Hf<sub>4</sub>C<sub>3</sub>S (P6<sub>3</sub>/mmc) by DFT-r2SCAN => interband ε2 (3 eV) 9.6, interband ε2 (5 eV) 8.5
FeNiP (I-4m2) by DFT-r2SCAN => plasma frequency 2.59 eV, rms Fermi velocity 2.57 ×10⁵ m/s, resistivity times mean free path 20.8 ×10⁻¹⁶ Ω m², lowest plasma frequency 1.63 eV, highest plasma frequency 2.95 eV, resistivity times mean free path along best axis 16.2 ×10⁻¹⁶ Ω m²